Formula & Symmetry & Theory & Wavelength at the reflectance minimum [nm] & dip reflectance [%] \\
\hline
La6Sb3As2P & C2/m & r²SCAN+rVV10 & 560 & 31 \\
TaPt3 & P63/mmc & r2SCAN & 590 & 50 \\
V3Au2 & I4/mmm & r2SCAN & 660 & 57 \\
Y3C2Sb & P6_3/mmc & r2SCAN & 410 & 30 \\
LaTiGe3 & P6_3/mmc & r2SCAN & 660 & 48 \\
YTh3P4 & Pm-3m & r2SCAN & 730 & 8 \\
TiMnRu2 & Fm-3m & r2SCAN & 670 & 54 \\
MnFeCoAl & F-43m & r2SCAN & 440 & 40 \\
ordered Hf0.25Ti0.75Mn & P4/mmm & r2SCAN & 520 & 37 \\
Ag4ZnAl7 & P-3m1 & r2SCAN & 450 & 73 \\
V5W3 & Cmmm & r2SCAN & 400 & 50 \\
C15 ZrFe2 & Fd-3m & r2SCAN & 400 & 48 \\
MoFe4Cu & F-43m & r2SCAN & 560 & 56 \\
YbPdIn2 & Cmcm & r2SCAN & 580 & 52 \\
TlSr4Al2O9 & I4/mmm & r2SCAN & 540 & 7 \\
Sc4SnC2As & P-6m2 & r2SCAN & 690 & 50 \\